Calculated properties

[PBEsol on HSE06 geometries] 4H-SiC, fluorine-carbon pair (F_C–C_Si), polytype: 4H, defect charge: 0, total spin: 1/2, Si site: hexagonal, C site: quasi-cubic, approx. defect point group: Cs: total carbon spin population = 0.70 electrons, total fluorine spin population = 0.01 electrons, total silicon spin population = 0.28 electrons
[r²SCAN molecular dynamics] clean W(110) surface, one impact of a neutral 25 eV H atom, incidence: normal, impact parameters: 0.87 Å (first-layer W) and 0.84 Å (W, 2.1 Å deep), slab temperature: 0 K, depth origin: topmost host atom, positive downward (remark: one trajectory, not a mean; leaves out the loss to the electrons, which may be larger): kinetic energy of the impinging particle at a simulation time of 55.2 fs = 23.65 eV
[r²SCAN on HSE06 geometries] cubic Y2O3 (space group Ia-3, no. 206), germanium-germanium pair (Ge_Y–Ge_Y), charge -1, spin 1/2, on the Y site with 6 O at a mean 2.28 Å and the Y site with 6 O at a mean 2.28 Å, about C1 symmetry, nucleus: O with 1 Ge at 1.84 Å and 3 Y at 2.35 to 2.44 Å, 1.84 Å from the atom with the most spin (remark: this charge is never the stable one): eQV_zz/h at the ¹⁷O nucleus = -4.30 MHz, Voronoi spin population of the atom = 0.083 electrons
[GGA-PBEsol] α-quartz SiO2(0001) with 9.7 geminal silanols per nm², band of the bend of OH bonded to Si (the higher in wavenumber of 2 such; 3 modes per cell) at the reacting site after the step O-H* + HfCl4 → O-HfCl3* + HCl, 1.4 nm² cell (remark: not checked against measurements; the product may have lower forms): absolute IR intensity A per cell (E-field perpendicular to the surface) = 1.6 km/mol
[r²SCAN+rVV10 on rescaled r²SCAN geometries] TiSi2 (space group Cmcm, no. 63), P bound to the Si vacancy, minimum-energy V_Si site, P neighbors: 2 Si + 6 Ti, incl. E_f(V_Si), μ_P from PH3 consumed and H2 formed, μ_Si from elemental Si (remark: not checked against measurements): solution energy without ZPE correction = -0.22 eV, solution energy including r2SCAN zero-point energy = -0.41 eV
[a mean-field microkinetic model on RPBE//rev-vdW-DF2 (worse than guessing on published processes)] thermal ALD of NiSi2 on its own Si-terminated (111) surface, Ni(EtCp)2 then Si2H6, doses: 10 Pa for 2 s then 100 Pa for 10 s, with 5 s purges (remark: this model missed its lab check; growth from the precursor alone may be false; the model has no sink for the precursor's carbon, so any that stays limits growth; saturation is unsure, as dense layers rebuild the surface; no growth of NiSi2; that may be false, as this functional puts deposition too far uphill): net growth per cycle of nickel at a deposition temperature of 100 °C = 0.00 atoms/nm², net growth per cycle of silicon at a deposition temperature of 100 °C = 0.00 atoms/nm², net growth per cycle of nickel at a deposition temperature of 200 °C = 0.00 atoms/nm², net growth per cycle of silicon at a deposition temperature of 200 °C = 0.00 atoms/nm², net growth per cycle of nickel at a deposition temperature of 300 °C = 0.00 atoms/nm², net growth per cycle of silicon at a deposition temperature of 300 °C = 0.00 atoms/nm²
[r²SCAN] interstitial hydrogen near the interface between amorphous HfO2 and the underlying amorphous Al2O3, 5.8 Å from interface 1 in a-HfO2, bonded to 1 O for q = +1 and to 3 Hf for q = -1, EF at the VBM of a-HfO2, relative to H2 molecules (remark: one site in one model; its depth differs with its charge; not checked against measurements): formation energy of the defect with charge q = -1 = 4.04 eV
[PBEsol ΔSCF on r²SCAN geometries] sphalerite-type CdTe, hydrogen-chlorine pair (H_i–Cl_Te), charge 0, atom: Cd with 1 H at 1.87 Å, 3 Te at 2.84 to 2.97 Å and 1 Cl at 3.50 Å, 1.9 Å from the defect (remark: such values missed their lab check, which had only other elements): Cd 3d core-level shift (CLS) referenced to the ideal bulk crystal = -0.03 eV
[rev-vdW-DF2] HCHO* → CH2* + O* on Ru(0001) with 1.3 hfac ligands per nm² preadsorbed, 1.59 nm² cell, hfac: hexafluoroacetylacetonate: length of the breaking C-O bond in the transition state = 1.82 Å, modulus of the imaginary harmonic frequency of the transition structure on a rigid slab = 595 cm^-1, net adsorbate charge at the transition state from Bader analysis = -0.81 e, ΔZPE‡ (forward) = -0.11 eV
[HSE06 on r²SCAN geometries] amorphous Ga-Zn oxide (Ga:Zn = 5:1), O atom (of a hydroxyl; neighbours Ga at 1.89 Å (which has 4 O), Ga at 1.92 Å (4 O); H at 0.972 Å; 0.97 Å from the defect) at interstitial H (charge +1; as a hydroxyl; nearest metals Ga at 2.4 Å, Ga at 2.5 Å, Ga at 2.9 Å, Ga at 3.1 Å and Zn at 3.3 Å) (remark: such values missed their lab check; a learned potential made the glass): NQCC C_Q for ¹⁷O = 7.34 MHz, quadrupole asymmetry parameter η = 0.72
[HSE06 ΔSCF] amorphous SiO2 on amorphous InGaZnO4 (model 2), O atom (bonded to 1 Ga at 1.82 Å, 1 Zn at 1.98 Å and 1 In at 2.05 Å; 2.1 Å from the defect's centre; 1.8 Å into the amorphous InGaZnO4 from the interface) at a Ga vacancy with added H (charge -2; 1.1 Å into the amorphous InGaZnO4 from the interface) in a stack (remark: atoms' shifts narrowly missed their lab check; one small model of the interface; includes a wider rearrangement of the stack; atoms move off their sites): O 1s core-level shift with respect to the mean binding energy in the interior of a-InGaZnO4 without the defect = -1.13 eV
[r²SCAN] bixbyite In2O3, silicon replacing oxygen, relaxed off-site Si, interstitial–vacancy-like configuration, defect charge +4: interatomic distance between Si and the 4th nearest of the oxygen atoms neighboring it or its starting position = 1.66 Å, Si–O stretching force constant for the 4th nearest O among the neighbors of Si and of its initial site = 20.5 eV/Å², d(Si–In) for the 2 closest In neighboring Si or its starting site = 2.85 Å, Si–In stretching force constant for the 2 nearest In atoms among the neighbors of Si and of its initial site = 5.4 eV/Å², Si–In distance for the 3rd nearest In atom among the neighbors of Si and of its initial site = 2.90 Å, Si–In stretching force constant for the 3rd nearest In among the neighbors of Si and of its initial site = 4.2 eV/Å²
[r²SCAN] α-Al2O3 (space group R-3c, no. 167), niobium replacing aluminum, μ_tot(q = +2) = 0 μB, μ_tot(q = +1) = 1 μB: generalised configuration coordinate offset ΔQ between the +2 and +1 charge states = 1.16 amu^½ Å, maximum ionic displacement between the +2 and +1 charge states = 0.10 Å
[r²SCAN+rVV10] amorphous Si4O5N2, reaction Si-O + H2 → Si-H + H-O of one molecule with one Si-O bond, at one 1.65 Å bond picked as typical, with the attacked Si bonded to 2 O and 2 N, and the leaving O to 2 Si at an angle of 139° to the bond, with the molecule beside it, before it reacts (remark: a learned potential made the glass): Si(attacked)–O(leaving) distance = 1.65 Å, distance between the attacked Si and the attacking H of the molecule = 3.10 Å, H–H separation between the attacking and transferring atoms of the molecule = 0.74 Å, distance between the leaving O and the transferred H = 2.43 Å
[HSE] wurtzite GaN (space group P63mc), Al on Ga's site next to Cd on Ga's site, charge 0, spin 1/2, about Cs symmetry, nucleus: Ga with 4 N at 1.93 to 1.95 Å, 1.94 Å from the atom with the most spin, mean of 2 alike (remark: the isotropic part lacks core polarization): Fermi contact term for ⁶⁹Ga = -93.7 MHz, ⁶⁹Ga anisotropic hyperfine parameter b (A∥ = a + 2b) = 1.41 MHz
[r²SCAN+rVV10] wurtzite Al0.75Sc0.25N with Si on 2.08% of the cation sites and C on 2.08% of the anion sites, 0 GPa, one Al35Sc12SiCN47 quasirandom supercell, spatially uniform +P to −P switching through P6_3/mmc (remark: not checked against measurements): polarization switching barrier = 131.4 meV per formula unit, total energy change on polarization reversal with the dopant configuration frozen = 19.3 meV per formula unit, half of the polarisation reversal 2P_s along the c-axis = 117.7 μC cm⁻²
[r²SCAN+rVV10 on rescaled rev-vdW-DF2 geometries] outward diffusion of O at the stepped Ir(211) surface, the most weakly bound atom of an adsorbed layer of 5.5 O atoms/nm² (4 per cell), with the others left on the surface, from its most stable site up to 2.15 Å deep to that on the surface (remark: not checked against measurements; the highest saddle may be that of a move along the surface; the saddle leads to a state with a displaced host atom): ZPE-uncorrected overall barrier = 0.06 eV
[r²SCAN+rVV10] bare r-TiO2(110) (r = rutile), reaction Ti(OiPr)4* + 4 H* (on O) → Ti vacancy holding 4 H + Ti(OiPr)4(g) at a top Ti atom (originally bonded to 5 O), 1.15 nm² surface cell (remark: not checked against measurements; a state may be metastable; crowded by its periodic images; sensitive to the slab's thickness): energy required for desorption of the etch product = 2.44 eV
[r²SCAN+rVV10] Cd adatom on a free-standing 1T-SnS2 monolayer containing a single top-layer S vacancy, most stable binding configuration (remark: a lower state that displaces an atom of the sheet isn't counted): Δz from the sheet mid-plane (positive upward) = -2.51 Å, Bader partial charge of cadmium = 0.87 e, local magnetic moment on the Cd atom from Hirshfeld partitioning = 0.00 Bohr magnetons, M_tot = 0.0 Bohr magnetons, closest Cd–S distance = 2.38 Å, closest Cd–Sn distance = 2.99 Å
[TASK on r²SCAN geometries] CdTe (F-43m) with Cu on 6.25% of the Cd sites (9.0×10²⁰ cm⁻³), periodic array of neutral dopants, at the undoped r2SCAN+rVV10 lattice, no spin-orbit coupling (remark: not checked against measurements): valence band maximum minus Fermi energy for the pristine crystal with an equal number of holes in the rigid-band picture = 0.199 eV, g(EF) of the undoped host in the rigid-band model at equal hole concentration = 7.1e+21 per eV per cm³
[r²SCAN] amorphous InGaZnO4 (cooled at 3 K/ps), O atom (bonded to 2 In and 2 Ga; 2.53 Å from the defect) at an O vacancy (charge +2; the missing O was bonded to 2 In and 1 Ga; nearest metals In at 2.0 Å, Ga at 2.1 Å, Ga at 2.5 Å, In at 2.7 Å and Ga at 3.3 Å) (remark: such values missed their lab check; a learned potential made the glass): NQCC C_Q for ¹⁷O = -2.37 MHz, quadrupole asymmetry parameter η = 0.19
[r²SCAN] bcc Mo Σ13 (431)[-111] symmetric tilt grain boundary containing Pt, solute coverage of one atom per 1.01 nm² (remark: not checked against measurements): free-surface segregation energy, ΔE_seg^FS, relative to substitutional solute in bulk Mo, for the lowest-energy site on either fracture surface (negative = segregation favored) = -1.60 eV
[LAK on r²SCAN geometries] InAlP2 in the P-4m2 structure with 6.25% substitution of Al by Zn (6.8×10²⁰ cm⁻³), ordered alloy supercell, periodic charge-neutral doping, pristine r2SCAN lattice constants, SOC not included (remark: the same calculation in HSE06 missed its lab check): calculated change in Eg on adding as many holes to the undoped host in jellium = 0.024 eV, optical effective mass m*_opt of the dopant-free host with as many holes and a uniform neutralizing background = 0.705 m₀, unscreened plasma energy of the pristine host with as many holes and a uniform compensating background charge = 1.15 eV
[DLPNO-CCSD(T)/CBS//B3LYP-D4 plus ωB97M-V/SMD solvation with no outer waters and a literature proton hydration energy] H⁺ release from [Sn(C2H9N2)(OH)(H2O)3]²⁺ yielding [Sn(C2H8N2)(OH)]⁺ + 3 H2O in water, ligand, in any protonation state: ethylenediamine (remark: the same calculation in ωB97M-V/SMD missed its lab check; the method's mean absolute error on like measurements is 4.4 log units): pKa value at 25 °C = -5.2
[HSE] N vacancy with added H and F near the interface of Si3N4 on the polar faces of GaN, 1.4 Å inside GaN from interface 1, Si3N4/GaN on the (0001) Ga face (remark: one site in one model; shallow levels aren't counted): preferred charge state in the p-type limit (Fermi level at the GaN VBM) = 3 e, q (EF at GaN CBM) = 1 e
[HSE] carbon at an interstitial site near the interface of nitrided SiO2 with the polar basal faces of 4H-SiC, 5.9 Å into the 4H-SiC from interface 1, the Si face, (0001), of 4H-SiC against nitrided SiO2, bonded to 1 C + 2 Si at charge +2, bonded to 1 C + 3 Si at charge -2 (remark: one site in one model): net spin magnetic moment in charge state 0 = 2 Bohr magnetons, nearest-neighbor distance of the C atom, to C, charge state 0 = 1.370 Å, partial charge of the carbon atom from intrinsic atomic orbitals, charge state 0 = -0.64 e, maximum Hirshfeld spin moment on a single atom (C), charge state 0 = 0.56 Bohr magnetons
[r²SCAN on r²SCAN+rVV10 geometries] clean Al(111) surface, N atom (bonded to 2 C and Ti; one of 2 alike) of intact adsorbed Ti(NMe2)4, 0.91 nm⁻² coverage (remark: partly dissociated, with a bond stretched by over 18%): Bader charge on N in the ground state = -1.22 e
[optB88-vdW//rev-vdW-DF2] AlI2* + CuI* → AlI3* + Cu* over Al/Cu-terminated η2-CuAl(001), axes labelled so that b < c < a (remark: this method puts whole depositions too far uphill): ΔEr (each adsorbed species calculated separately) = 0.29 eV
[ωB97X-D3(BJ)] activated complex in the gas-phase protolytic reaction between RuHF4 and H2 that yields RuH2F3 and HF, quartet path, step 1 of 2: imaginary frequency magnitude = 3056 cm^-1, total Hirshfeld charge of the reactant 1 fragment = -0.20 e, net spin population on the first reactant fragment = 2.44
[GGA-PBEsol] W cluster with 3 atoms on θ-TaN(0001), the next N sites being fully occupied by NH (remark: an idealized termination; the same calculation in r2SCAN+rVV10 missed its lab check; reactions weren't searched for, so a lower one may exist): energy of the surface-bond-breaking configuration relative to the lowest-energy intact configuration = -4.87 eV
[r²SCAN+rVV10] a free-standing (110) film of 6 cation layers cut from rutile (P42/mnm) SnO2, 2×1 cell, bare, doped with 1 Ti for Sn per 43 Å² cell, dopants in the middle layers (remark: not checked against measurements): mean change on doping in the bond vectors of cation layer 1, counted from the surface, mean of both faces = 0.01 Å, mean change on doping in the bond vectors of cation layer 2, counted from the surface, mean of both faces = 0.01 Å, mean change on doping in the bond vectors of cation layer 3, counted from the surface, mean of both faces = 0.03 Å
[r²SCAN on r²SCAN+rVV10 geometries] hydroxylated wurtzite ZnO(10-10), with 3.0 terminal OH, 3.0 bridging OH and 3.0 H2O per nm², surface O atom (bonded to H and Zn, and to Al of the adsorbate; donating an H bond to O; level with the adsorbate-free surface's top heavy atom) beside the adsorbed product of the step O-H* + AlMe2(OiPr) → O-AlMe(OiPr)* + CH4, coverage 0.75 per nm² (remark: the product may have lower forms): Bader charge on O in the ground state = -1.44 e, final-state partial charge on O from Bader analysis, including the charge of the core hole = -0.88 e